Computed values

1. Cs2KBi [F-43m]: hybrid DFT (HSE06) theoretical band gap 0.86 eV
2. Ra₂SeBr₂ [P3̄m1, No. 164]: hybrid DFT (HSE06) theoretical band gap 3.88 eV
3. TlLaMg₂O₅ [Cmcm, No. 63]: hybrid DFT (HSE06) theoretical band gap 3.16 eV
4. dinickel phosphide [P6̄2m, No. 189]: DFT-PBE theoretical band gap 0.00 eV; vs experiment: band gap 0 eV (metallic, no gap)
5. Cs2PdI3Cl3 [R3m]: HSEsol theoretical band gap 1.27 eV
6. Mn₃Ni₈Al₅ [Pm3̄m, No. 221]: DFT (r2SCAN) theoretical band gap 0.00 eV
7. Ca₂NI [P6₃/mmc, No. 194]: hybrid DFT (HSE06) theoretical band gap 3.43 eV
8. CuMn2O6 [P-31m]: DFT (r2SCAN) theoretical band gap 0.00 eV
9. Rb₂AgAsS₄ [P1̄, No. 2]: hybrid DFT (HSE06) theoretical band gap 2.67 eV
10. TiVF6 [Fm-3m]: hybrid DFT (HSE06) theoretical band gap 1.26 eV
11. Mg₃OsH₆ [Amm2, No. 38]: DD-r2SCANH with spin-orbit coupling theoretical band gap 2.53 eV
12. Na₂TiN₂ [P4/nmm, No. 129]: hybrid DFT (HSE06) theoretical band gap 2.23 eV
13. KAgCdTe2 [I-4m2]: hybrid DFT (HSE06) theoretical band gap 1.57 eV
14. BaNbS₃ [Pma2, No. 28]: DFT (r2SCAN) theoretical band gap 0.00 eV
15. Rh2MnSb [I4/mmm]: DFT (r2SCAN) theoretical band gap 0.00 eV
16. Ag₃PSe₄ [Pmn2₁, No. 31]: hybrid DFT (HSE06) theoretical band gap 1.41 eV